compound & case & method & remark & result \\
\hline
α-cristobalite SiO$_2$(101) with 4.9 Q3 silanols (single Si-OH) per nm² & reaction O-HfCl3* + H2 → O-HfHCl2* + HCl (co-reactant's ligand exchange; following O-H* + HfCl4 → O-HfCl3* + HCl; the grafted Hf is bonded to one O and one OH of the surface), surface cell area 1.63 nm² & rev-vdW-DF2//r2SCAN+rVV10 & r2SCAN+rVV10 missed its lab check on barriers & activation energy from the adsorbed state 1.63 eV; ΔE‡ measured from the infinitely separated reactants 1.55 eV; reverse barrier height with respect to the products in their adsorbed state 0.06 eV; overall barrier height, largest energy difference between any state and a later, higher one, counting desorption 1.97 eV \\
hydrogen-passivated silicon (001) surface with 2×1 periodicity & reaction H* + H* → H2(g) (recombinative desorption) at facing atoms of two dimer rows (Si-H and Si-H), surface cell area 2.36 nm² & r2SCAN+rVV10 & this method missed its lab check on barriers & reaction barrier 2.63 eV; reverse barrier height with respect to the products in their adsorbed state 0.32 eV \\